Task: estimate the GGA-PBEsol result for zinc-blende ZnSe (F-43m) (started as zinc blende).
Answer: relative energy (rocksalt phase = 0) -258.3 meV per atom

Task: estimate the GFN1-xTB (tight binding) result for cubic BiTe (bismuth monotelluride) (F-43m, #216).
Answer: relative energy (rocksalt phase = 0) 653.2 meV per atom